Heusler Au2InZr was studied in DFT-r2SCAN, where its lowest ω_opt(Γ) (< 0 if imaginary) equals 82.13 cm-1, its electron-phonon coupling constant λ equals 0.546 and its electron mean free path λ (300 K) equals 5.891 nm. orthorhombic BaS3 [Aea2] was studied in DFT-PBEsol, where its lowest ω_opt(Γ) (< 0 if imaginary) equals 46.62 cm-1. Within PET-OMAD-S+D3(BJ) (machine-learned potential), tetragonal ClF4NO [I4cm] (4.5 GPa) is found to have a lowest ω_opt(Γ) (< 0 if imaginary) of 73.58 cm-1. monoclinic BiS4Sb3Te2 [Cm] ([010] axis strained uniaxially by +1%) was studied in r2SCAN+D3(BJ), where its lowest ω_opt(Γ) (< 0 if imaginary) equals -29.80 cm-1. NaBiHf2O6 [Imm2] (+2% uniaxial strain along [001]) was studied in DFT-HSE06, where its lowest ω_opt(Γ) (< 0 if imaginary) equals 33.97 cm-1. Within r2SCAN+D3(BJ), orthorhombic LuNbO4 [Cmcm] is found to have a lowest ω_opt(Γ) (< 0 if imaginary) of 88.47 cm-1, an average ε_∞ of 3.584 and a mean long-wavelength refractive index of 1.893. tetragonal AuMoNb2 [P4/mmm] was studied in PET-OMAD-S (machine-learned potential), where its lowest ω_opt(Γ) (< 0 if imaginary) equals 118.9 cm-1. Within DFT-PBEsol, tetragonal Pd4Se [P-421c] ((001) in-plane biaxial strain of -3%) is found to have a lowest ω_opt(Γ) (< 0 if imaginary) of 69.62 cm-1.